Compound	Space group	Theory	Remark	Energy of mixing from YPo and YTe in the Fm-3m structure [meV/atom]
Y2PoTe	P4/mmm, #123	PET-MAD-S 1.6 (machine-learned potential)	-	12.41
Y4Po3Te	Pm-3m, #221	DFT (PBEsol)	doubtful: the cell and its end members may not have kept one structure	7.793